AM05 run on 2H-aluminum phosphide, (10-10) face, 16.7 Å film finished: E_surf = 0.8 J m⁻²
PET-MAD-S 1.6 (machine-learned potential) run on C40 tungsten disilicide, (0001) face, 11.0 Å film finished: E_surf = 1.8 J m⁻²
LDA run on rutile titanium dioxide, (001) face, 8.8 Å film finished: E_surf = 1.5 J m⁻²; vs measured: TiO2 (rutile, P42/mnm): mean surface energy 2.2 J/m² (anhydrous surface)
PBEsol run on Pb2Mo in P6_222, (0001) face, 7.6 Å film finished: E_surf = 0.9 J m⁻²
LDA run on NbAs2 (niobium diarsenide) in C2/m, (100) face, 4.0 Å film finished: E_surf = 1.4 J m⁻²
PBE run on Bi2Cu in I4/mcm, (101) face, 4.4 Å film (remark: doubtful: it includes the strain energy of another functional's geometry) finished: E_surf = 0.3 J m⁻²
PBEsol run on CrW2NbP2 in P4mm, (110) face, 4.5 Å film (remark: doubtful: it includes the strain energy of another functional's geometry) finished: E_surf = 2.1 J m⁻²
PET-MAD-S 1.6 (machine-learned potential) run on SiO2 in Cc, (010) surface, 13.2 Å film finished: E_surf = 2.0 J m⁻²; vs measured: SiO2 (amorphous): mean surface energy 0.27 J/m² (surface enthalpy)
AM05 run on ZnSiPAs in Cc, (010) surface, 11.6 Å film (remark: doubtful: it includes the strain energy of another functional's geometry) finished: E_surf = 0.8 J m⁻²
PET-MAD-S 1.6 (machine-learned potential) run on Zr2CSn MAX phase in P63/mmc, (11-20) surface, 8.4 Å film finished: E_surf = 2.1 J m⁻²
r2SCAN run on cotunnite-type CaH2 in Pnma, (010) surface, 3.6 Å film finished: E_surf = 0.6 J m⁻²
PBEsol run on Li2Ga2Se3S in Cm, (010) surface, 7.9 Å film finished: E_surf = 0.2 J m⁻²